DFT results

With GGA-PBEsol, we obtain for rhodium germanide (Rh3Ge2) (space group No. 63) a shear modulus of 75 GPa and a Young's modulus of 202 GPa.

With r2SCAN+U, we obtain for MgCoMo4O8 (space group F-43m) a shear modulus of 41 GPa and a Young's modulus of 113 GPa.

Calculations on sodium barium bromide (NaBaBr3) (space group No. 62) with r2SCAN meta-GGA yield a shear modulus of 10 GPa and a Young's modulus of 25 GPa.

With r2SCAN+rVV10, we obtain for rubidium copper niobium telluride (Rb2CuNbTe4) (space group No. 70) a shear modulus of 6 GPa and a Young's modulus of 17 GPa.

Calculations on HfTaCP (space group No. 58) with GGA-PBEsol yield a shear modulus of 153 GPa and a Young's modulus of 375 GPa.

With r2SCAN meta-GGA, we obtain for sodium zinc bromide (NaZnBr3) (space group No. 148) a shear modulus of 10 GPa and a Young's modulus of 26 GPa.

With r2SCAN meta-GGA, we obtain for iridium phosphide (Ir2P) (space group No. 225) a shear modulus of 104 GPa and a Young's modulus of 280 GPa.

With r2SCAN meta-GGA, we obtain for scandium nickel sulfide (Sc2NiS) (space group No. 63) a shear modulus of 48 GPa and a Young's modulus of 125 GPa.

Calculations on Cd3Ge3Mo2O12 (space group No. 230) with r2SCAN+U yield a shear modulus of 47 GPa and a Young's modulus of 127 GPa.

Calculations on Ag9Si2O8(NO3) (space group No. 1) with r2SCAN+rVV10 yield a shear modulus of 14 GPa and a Young's modulus of 41 GPa.

With GGA-PBEsol, we obtain for gallium hafnium tantalum oxide (GaHf2TaO8) (space group No. 121) a shear modulus of 41 GPa and a Young's modulus of 115 GPa.

Calculations on HgCdTe2 (space group R3m) with r2SCAN meta-GGA yield a shear modulus of 14 GPa and a Young's modulus of 37 GPa.

Calculations on Na9RhSi6O18 (space group R3c) with r2SCAN+rVV10 yield a shear modulus of 59 GPa and a Young's modulus of 149 GPa.

With r2SCAN+rVV10, we obtain for barium platinum silicide (Ba6Pt2Si) (space group No. 164) a shear modulus of 5 GPa and a Young's modulus of 14 GPa.

With r2SCAN meta-GGA, we obtain for vanadium ruthenium silicide (V2RuSi) (space group No. 216) a shear modulus of 113 GPa and a Young's modulus of 290 GPa.

With r2SCAN meta-GGA, we obtain for Rb2Y2Al2OS6 (space group No. 162) a shear modulus of 32 GPa and a Young's modulus of 82 GPa.

Calculations on rubidium molybdenum bromide (RbMoBr4) (space group No. 14) with r2SCAN meta-GGA yield a shear modulus of 6 GPa and a Young's modulus of 16 GPa.

Calculations on Ga8As7N (space group No. 216) with r2SCAN meta-GGA yield a shear modulus of 47 GPa and a Young's modulus of 117 GPa.

Calculations on zirconium tungsten oxide (ZrWO4) (space group No. 12) with r2SCAN+U yield a shear modulus of 93.3 GPa and a Young's modulus of 247 GPa.

Calculations on Ag3SnGe4P6 (space group No. 42) with r2SCAN meta-GGA yield a shear modulus of 39 GPa and a Young's modulus of 98 GPa.

Calculations on GeB2O5 (space group No. 5) with r2SCAN meta-GGA yield a shear modulus of 83 GPa and a Young's modulus of 197 GPa.

Calculations on magnesium niobium boride (MgNbB4) (space group No. 191) with r2SCAN meta-GGA yield a shear modulus of 154 GPa and a Young's modulus of 369 GPa.

Calculations on ordered Hg0.25Zn0.75Se (space group No. 121) with r2SCAN meta-GGA yield a shear modulus of 25 GPa and a Young's modulus of 66 GPa.

Calculations on BaCo2Sb2O8 (space group No. 148) with r2SCAN+U yield a shear modulus of 30 GPa and a Young's modulus of 75 GPa.